Calculated properties

CaPdInPb [Cmc2$_{1}$, No. 36] by r2SCAN => magnetic moment 0.0 μB/atom
In$_{4}$SnSe$_{2}$S$_{6}$ [Cm, No. 8] by r2SCAN => shear modulus 22 GPa, Young's modulus 59 GPa
Pb$_{3}$Ir$_{2}$Te$_{3}$ [R$\bar{3}$, No. 148], (01$\bar{1}$2) facet by r2SCAN+rVV10 (remark: may be polar) => surface energy 1.0 J/m2
Ta$_{2}$NbCo$_{3}$Si$_{3}$ [Amm2, No. 38] by r2SCAN => formation energy -0.6 eV/atom
PdAlTe$_{2}$ [P$\bar{3}$m1, No. 164] by r2SCAN+rVV10 => volume 27 Å³/atom
PbMgTeO$_{6}$ [P$\bar{3}$1c, No. 163] by r2SCAN => magnetic moment 0.0 μB/atom
TiMo$_{7}$N$_{12}$ [Cm, No. 8] by PBEsol => formation energy -0.6 eV/atom
Th$_{4}$O$_{7}$ [Fd$\bar{3}$m, No. 227] by r2SCAN+rVV10 => volume 16 Å³/atom
Al$_{2}$Ge$_{5}$O$_{13}$ [P$\bar{1}$, No. 2] by r2SCAN+rVV10 => calculated band gap 3.1 eV
ordered Hg$_{0.75}$Zn$_{0.25}$F [P2$_{1}$/c, No. 14] by HSE06 => calculated least direct gap 2.26 eV
Rb$_{3}$Sc$_{8}$S$_{12}$ [P$\bar{3}$m1, No. 164], (0001) facet by r2SCAN+rVV10 => work function 1.9 eV
Zn$_{13}$TiO$_{14}$ [P1, No. 1] by r2SCAN => bulk modulus 141 GPa
Cu$_{3}$Al$_{5}$As$_{2}$Se$_{6}$ [I2$_{1}$3, No. 199] by r2SCAN+rVV10 => magnetic moment 0.0 μB/atom
Cs8(SH)4(SeH)3(OH) [Pm], no spin by r2SCAN+rVV10 => volume 26 Å³/atom
benitoite-type BaSi$_{4}$O$_{9}$ by r2SCAN => formation energy -3.1 eV/atom
Ag2Ga2SeS3 [C2] by HSE06 => calculated band gap 2.0 eV
Rb2Y3BO4N2 [R-3m] by r2SCAN => calculated least direct gap 3.51 eV
La$_{2}$Th$_{2}$Ge$_{3}$ [I2$_{1}$3, No. 199] by r2SCAN => shear modulus 31 GPa, Young's modulus 82 GPa
LiScTe2 [R-3m] by r2SCAN+rVV10 => density 4.95 g/cm³, energy above competing phases 16 meV/atom, cohesive energy 4.09 eV/atom
MgSnF$_{6}$ (magnesium hexafluorostannate) [P$\bar{3}$1c, No. 163] by r2SCAN+rVV10 => volume 12 Å³/atom
Hf$_{4}$ZrC$_{4}$N [C2/m, No. 12] by r2SCAN => bulk modulus 250 GPa
MgBeH$_{4}$ [Pnma, No. 62] by r2SCAN => volume 9 Å³/atom
NdPtSb [F-43m] by HSE06 (remark: 4f levels left out) => calculated band gap 0.9 eV
GeSiB$_{5}$ [P2$_{1}$/c, No. 14], (021) facet by r2SCAN => surface energy 2.4 J/m2